DFT results

4H-Ge [P63/mmc], (0001) surface, 6.6 Å film, hydrogen-capped by vdW-DF-C09 (remark: doubtful: it includes the strain energy of another functional's geometry) => E_surf with the bulk solid and H2 molecules as reference states 0.325 J/m²